DFT results

Calculations on B2 TiRu [Pm-3m] with HISS yield a bulk modulus B of 256 GPa. Calculations on Fe$_{2}$Al$_{3}$ [I4/mmm] with DFT-r2SCAN yield a bulk modulus B of 75 GPa. Calculations on Sc$_{2}$Co$_{3}$Si [P6$_{3}$/mmc] with DFT-PBEsol yield a bulk modulus B of 171 GPa. Calculations on Ti$_{2}$Ir$_{2}$Co$_{2}$MgGa [P$\bar{4}$m2] with PET-OMat-S (machine-learned potential) yield a bulk modulus B of 180 GPa. With DFT-PBEsol, we obtain for Ta$_{4}$Sb$_{2}$AsP [P$\bar{3}$m1] a bulk modulus B of 155 GPa. Calculations on ZrSn3SSe7 [P3m1] with rVV10 yield a bulk modulus B of 35 GPa. Calculations on Cu2PbSeS2 [Cc] (on the lattice of Cu2GeSeS2) with DFT-PBEsol yield a bulk modulus B of 107 GPa. With SevenNet-0 (machine-learned potential), we obtain for Co3PtGe4 [C2/m] (on the lattice of Co3NiGe4) a bulk modulus B of 187 GPa. Calculations on Mg$_{3}$CdO$_{4}$ [Cmmm] with DFT-HSE06 yield a bulk modulus B of 159 GPa. Calculations on Fe$_{2}$Co$_{2}$In [R$\bar{3}$m] with DFT-PBEsol yield a bulk modulus B of 176 GPa. Calculations on CdZrO3 [R-3c] with MACE-MPA-0 (machine-learned potential) yield a bulk modulus B of 159 GPa. Calculations on Cu6PNbS8 [P-4m2] with SevenNet-l3i5 (machine-learned potential) yield a bulk modulus B of 29 GPa.